DFT results

* rhombohedral Mg$_{2}$Cr$_{3}$VO$_{8}$ (R$\bar{3}$m): r2SCAN+U (remark: the crystal is unstable) energy given off in reacting with ice 0.22 eV per molecule
* AlVO3 (R3c): r2SCAN+U (remark: the crystal is unstable) energy given off in reacting with ice 0.72 eV per molecule
* orthorhombic BeAl$_{2}$SiO$_{6}$ (Pnma): r²SCAN (remark: the crystal is unstable) energy given off in reacting with ice 1.87 eV per molecule
* BaCrP2O7 (P-1): r2SCAN+U (remark: the crystal is unstable) energy given off in reacting with ice 1.04 eV per molecule
* YAG (Y3Al5O12) (Ia-3d): r²SCAN energy given off in reacting with ice 0.09 eV per molecule, mass that the first step takes up from ice 21.2 %
* triclinic Ga$_{2}$SiO$_{5}$ (P$\bar{1}$): r²SCAN (remark: the crystal is unstable) energy given off in reacting with ice 0.41 eV per molecule
* α-quartz SiO$_{2}$: r²SCAN energy given off in reacting with ice 0.00 eV per molecule, mass that the first step takes up from ice 0.00 %
* triclinic V$_{2}$SiO$_{5}$ (P$\bar{1}$): r²SCAN (remark: the crystal is unstable) energy given off in reacting with ice 0.30 eV per molecule